Calculated properties

- MgPb2Sn2Te5 [No. 160]: PBEsol calculated energy band gap 0.28 eV